Computed values

binary-encounter-Bethe (BEB) theory on G0W0 levels//ωB97X-D3(BJ) gives gaseous Mo(allyl)(CO) (name: (allyl)(carbonyl)molybdenum) (remark: not checked against measurements; a ground state's spin is unsure) a total electron-impact ionization cross section at 50 eV of 18.9 Å², a total electron-impact ionization cross section at 70 eV of 19.6 Å², a total electron-impact ionization cross section at 100 eV of 18.9 Å², a total electron-impact ionization cross section at 200 eV of 14.9 Å², a total electron-impact ionization cross section at 500 eV of 8.70 Å² and a total electron-impact ionization cross section at 1000 eV of 5.26 Å².
GGA-PBEsol predicts that zinc- and hafnium-codoped wurtzite AlN, with 16.7% and 16.7% of cation sites occupied, respectively ((0001) film at +2% biaxial strain, one quasi-random Al32Zn8Hf8N48 cell, uniform polarization reversal through the layered hexagonal structure) (remark: the same calculation in r2SCAN+rVV10 missed its lab check; real films switch at far lower fields) has an intrinsic coercive field from the path's steepest slope (forward) of 17.3 MV/cm and an intrinsic coercive field from the path's steepest slope (backward) of 17.0 MV/cm.